wurtzite AlN (P63mc), (10-10) surface, 8.1 Å film
functional: TPSS
remark: doubtful: it includes the strain energy of another functional's geometry
specific surface energy: 2.2 J m-2

WC-type VN, (11-20) facet, 8.2 Å slab
functional: PBEsol
remark: doubtful: it includes the strain energy of another functional's geometry
specific surface energy: 3.6 J m-2